Simulation summary

H3 I1 Li1 N1 [Cmc21, orthorhombic]
functional: r²SCAN+rVV10
mean Bader basin volume V_Bader of Li: 3.9 Å3
mean Bader basin volume V_Bader of N: 19.4 Å3
mean Bader basin volume V_Bader of H: 4.4 Å3
mean Bader basin volume V_Bader of I: 57.6 Å3

Ca2 Ge4 Mn1 Ni3 [P-4m2, tetragonal]
functional: r²SCAN
mean Bader basin volume V_Bader of Ca: 13.1 Å3
mean Bader basin volume V_Bader of Mn: 14.0 Å3
mean Bader basin volume V_Bader of Ni: 15.7 Å3
mean Bader basin volume V_Bader of Ge: 19.9 Å3

lanthanum(III) telluride [I-42d, tetragonal]
functional: r²SCAN+rVV10
mean Bader basin volume V_Bader of La: 23.0 Å3
mean Bader basin volume V_Bader of Te: 40.7 Å3

Bi1 Mg1 Pt1 [F-43m, cubic]
functional: r²SCAN
mean Bader basin volume V_Bader of Mg: 6.6 Å3
mean Bader basin volume V_Bader of Pt: 31.8 Å3
mean Bader basin volume V_Bader of Bi: 29.2 Å3

C10H18N8NiO2 [P-1]
functional: r²SCAN+rVV10
mean Bader basin volume V_Bader of Ni: 13.1 Å3
mean Bader basin volume V_Bader of C: 7.6 Å3
mean Bader basin volume V_Bader of O: 15.0 Å3
mean Bader basin volume V_Bader of N: 12.0 Å3
mean Bader basin volume V_Bader of H: 6.0 Å3

Ag2 Rb2 Se4 Th1 [C2/m, monoclinic]
functional: r²SCAN+rVV10
mean Bader basin volume V_Bader of Rb: 28.0 Å3
mean Bader basin volume V_Bader of Ag: 20.5 Å3
mean Bader basin volume V_Bader of Th: 21.8 Å3
mean Bader basin volume V_Bader of Se: 34.6 Å3

C17H8Br2F4O2 [P-1, triclinic]
functional: r²SCAN+rVV10
mean Bader basin volume V_Bader of C: 9.3 Å3
mean Bader basin volume V_Bader of H: 6.2 Å3
mean Bader basin volume V_Bader of O: 17.5 Å3
mean Bader basin volume V_Bader of Br: 31.9 Å3
mean Bader basin volume V_Bader of F: 15.8 Å3

Y6ScSe8 [Fm-3m]
functional: r²SCAN+rVV10
mean Bader basin volume V_Bader of Y: 15.7 Å3
mean Bader basin volume V_Bader of Sc: 11.7 Å3
mean Bader basin volume V_Bader of Se: 32.9 Å3

La1 Pt1 Sn3 [Cmmm, orthorhombic]
functional: r²SCAN
mean Bader basin volume V_Bader of La: 24.3 Å3
mean Bader basin volume V_Bader of Pt: 26.1 Å3
mean Bader basin volume V_Bader of Sn: 26.6 Å3

In2 Ni6 Sc3 [Im-3m, cubic]
functional: r²SCAN
mean Bader basin volume V_Bader of Sc: 13.3 Å3
mean Bader basin volume V_Bader of Ni: 14.1 Å3
mean Bader basin volume V_Bader of In: 23.4 Å3

Ag5 Al4 Ga2 [C2/m, monoclinic]
functional: r²SCAN
mean Bader basin volume V_Bader of Ag: 20.5 Å3
mean Bader basin volume V_Bader of Ga: 21.8 Å3
mean Bader basin volume V_Bader of Al: 13.2 Å3

Hf1 Rb3 S8 Y3 [R-3m, rhombohedral]
functional: r²SCAN+rVV10
mean Bader basin volume V_Bader of Rb: 27.4 Å3
mean Bader basin volume V_Bader of Y: 14.4 Å3
mean Bader basin volume V_Bader of Hf: 12.5 Å3
mean Bader basin volume V_Bader of S: 32.9 Å3